DFT results

When Mn2Pd4SnSb (R-3m) is calculated with r2SCAN, the formation energy is -0.48 eV/atom. We ran r2SCAN + SOC on CrAl7 (Fm-3m) and found that its orbital moments (spins along a, Cr) is -0.013 μB.